tetragonal Sc$_{3}$Au$_{2}$Al (No. 123) | r²SCAN | states at the Fermi level: 0.51 per eV per atom